Computed values

* tetragonal La2PdO2(100) surface (#139), 9.9 Å film: r²SCAN mean distance to the closest neighbouring atom 2.422 Å, z_max − z_min of the slab's atomic positions 8.156 Å, minimum distance between any two atoms 2.240 Å
* RbSnCl2I (P-1), (110) surface, 13.8 Å film: r²SCAN mean distance to the closest neighbouring atom 2.753 Å, z_max − z_min of the slab's atomic positions 12.82 Å, minimum distance between any two atoms 2.471 Å
* PtNiO2, (11-20)-cut slab, about 7 Å thick (on the ordered crystal's own axes), with Cr for the outermost Ni: GGA-PBEsol mean distance to the closest neighbouring atom 1.899 Å, z_max − z_min of the atomic positions 5.731 Å, minimum distance d_min from a substitution site to any atom in the rest of the slab 1.851 Å
* beta-quartz GeO2: GGA-PBEsol (remark: doubtful) mean distance to the closest neighbouring atom 1.736 Å, c-axis lattice parameter 5.897 Å, average distance d_avg from Ge to the 4 nearest atoms 1.736 Å
* CdZnO2 (Pna21), (100) surface, 8.8 Å film: HSE mean distance to the closest neighbouring atom 1.961 Å, z_max − z_min of the slab's atomic positions 7.049 Å, minimum distance between any two atoms 1.846 Å
* Ni8Sn2Sb (Immm), (001) surface, 16.4 Å film: r²SCAN mean distance to the closest neighbouring atom 2.512 Å, z_max − z_min of the slab's atomic positions 14.64 Å, minimum distance between any two atoms 2.478 Å
* rhombohedral Ag5Al2(0001) surface (#166), 15.8 Å film: r²SCAN mean distance to the closest neighbouring atom 2.802 Å, z_max − z_min of the slab's atomic positions 13.58 Å, minimum distance between any two atoms 2.751 Å
* tetragonal ScCo4Sn2Ge4(001) surface (#121), 4.1 Å film: r²SCAN mean distance to the closest neighbouring atom 2.452 Å, z_max − z_min of the slab's atomic positions 3.624 Å, minimum distance between any two atoms 2.372 Å
* BaCuZn2 (R-3m), (11-20) surface, 4.3 Å film: r²SCAN mean distance to the closest neighbouring atom 2.670 Å, z_max − z_min of the slab's atomic positions 2.654 Å, minimum distance between any two atoms 2.436 Å
* monoclinic Nb8V2Mo(001) surface (#12), 10.6 Å film: r²SCAN mean distance to the closest neighbouring atom 2.612 Å, z_max − z_min of the slab's atomic positions 9.688 Å, minimum distance between any two atoms 2.456 Å
* hexagonal TaNbInC(11-20) surface (#187), 4.7 Å film: r²SCAN mean distance to the closest neighbouring atom 2.315 Å, z_max − z_min of the slab's atomic positions 3.243 Å, minimum distance between any two atoms 2.061 Å
* AuIn2Sn2Sb (R-3m), (11-20) surface, 8.1 Å film: r²SCAN mean distance to the closest neighbouring atom 2.858 Å, z_max − z_min of the slab's atomic positions 7.028 Å, minimum distance between any two atoms 2.666 Å
* cubic TiTaMoRh(110) surface (#216), 11.1 Å film: r²SCAN mean distance to the closest neighbouring atom 2.662 Å, z_max − z_min of the slab's atomic positions 8.836 Å, minimum distance between any two atoms 2.616 Å
* HfAgZn, (11-20)-cut slab, about 9 Å thick, with In for the outermost Ag: GGA-PBEsol mean distance to the closest neighbouring atom 2.719 Å, z_max − z_min of the atomic positions 7.416 Å, minimum distance d_min from a substitution site to any atom in the rest of the slab 2.764 Å
* tetragonal Ba3IrO7(100) surface (#127), 7.8 Å film: r²SCAN mean distance to the closest neighbouring atom 2.124 Å, z_max − z_min of the slab's atomic positions 6.489 Å, minimum distance between any two atoms 1.800 Å
* Zn2In3, (100)-cut slab, about 11 Å thick, with Mg for the outermost In: GGA-PBEsol mean distance to the closest neighbouring atom 2.712 Å, z_max − z_min of the atomic positions 8.882 Å, minimum distance d_min from a substitution site to any atom in the rest of the slab 2.800 Å
* cubic MgZrPdAg(110) surface (#216), 18.6 Å film: r²SCAN mean distance to the closest neighbouring atom 2.735 Å, z_max − z_min of the slab's atomic positions 17.54 Å, minimum distance between any two atoms 2.560 Å
* tetragonal Nb2IrSi2(100) surface (#127), 6.1 Å film: r²SCAN mean distance to the closest neighbouring atom 2.476 Å, z_max − z_min of the slab's atomic positions 5.084 Å, minimum distance between any two atoms 2.349 Å
* Ca4Zn2Al (R-3m), (0001) surface, 8.4 Å film: r²SCAN mean distance to the closest neighbouring atom 3.162 Å, z_max − z_min of the slab's atomic positions 6.453 Å, minimum distance between any two atoms 3.134 Å
* orthorhombic YCo2AlC(100) surface (#63), 5.7 Å film: r²SCAN mean distance to the closest neighbouring atom 2.017 Å, z_max − z_min of the slab's atomic positions 3.944 Å, minimum distance between any two atoms 1.696 Å
* orthorhombic BaSrAl2(110) surface (#63), 13.1 Å film: r²SCAN mean distance to the closest neighbouring atom 3.027 Å, z_max − z_min of the slab's atomic positions 12.51 Å, minimum distance between any two atoms 2.541 Å
* monoclinic PbSnO3(100) surface (#12), 12.5 Å film: r²SCAN mean distance to the closest neighbouring atom 2.107 Å, z_max − z_min of the slab's atomic positions 10.84 Å, minimum distance between any two atoms 2.000 Å
* orthorhombic GaAlAsSb(110) surface (#26), 14.4 Å film: HSE mean distance to the closest neighbouring atom 2.491 Å, z_max − z_min of the slab's atomic positions 12.82 Å, minimum distance between any two atoms 2.362 Å
* LaSc2Al3, (110)-cut slab, about 12 Å thick (on the ordered crystal's own axes), with Zn for the outermost Al: GGA-PBEsol mean distance to the closest neighbouring atom 2.885 Å, z_max − z_min of the atomic positions 10.01 Å, minimum distance d_min from a substitution site to any atom in the rest of the slab 2.765 Å
* tetragonal NbVRu2(110) surface (#123), 6.2 Å film: r²SCAN mean distance to the closest neighbouring atom 2.567 Å, z_max − z_min of the slab's atomic positions 4.188 Å, minimum distance between any two atoms 2.479 Å
* tetragonal Nb4VMn5(110) surface (#123), 8.5 Å film: r²SCAN (remark: doubtful) mean distance to the closest neighbouring atom 2.590 Å, z_max − z_min of the slab's atomic positions 6.940 Å, minimum distance between any two atoms 2.520 Å
* monoclinic Hf4NbS10 (#12), 2D sheet, 2 layers: r2SCAN+D3(BJ) mean distance to the closest neighbouring atom 2.518 Å, z_max − z_min of the atomic positions 8.824 Å, mean interlayer distance 5.883 Å
* tetragonal Sr2AgGa(110) surface (#123), 8.1 Å film: r²SCAN mean distance to the closest neighbouring atom 3.290 Å, z_max − z_min of the slab's atomic positions 5.585 Å, minimum distance between any two atoms 3.203 Å
* monoclinic YIr3(100) surface (#12), 4.3 Å film: r²SCAN mean distance to the closest neighbouring atom 2.598 Å, z_max − z_min of the slab's atomic positions 2.783 Å, minimum distance between any two atoms 2.446 Å
* Nb8Pt, (110) film, about 14 Å thick, with Ti for the outermost Nb: GGA-PBEsol mean distance to the closest neighbouring atom 2.700 Å, z_max − z_min of the atomic positions 10.98 Å, minimum distance d_min from a substitution site to any atom in the rest of the slab 2.633 Å
* CaMg5Sn6 (C2/m), (010) surface, 7.2 Å film: r²SCAN mean distance to the closest neighbouring atom 3.116 Å, z_max − z_min of the slab's atomic positions 4.935 Å, minimum distance between any two atoms 3.086 Å
* orthorhombic ZnO(010) surface (#61), 9.6 Å film: HSE mean distance to the closest neighbouring atom 1.913 Å, z_max − z_min of the slab's atomic positions 7.897 Å, minimum distance between any two atoms 1.857 Å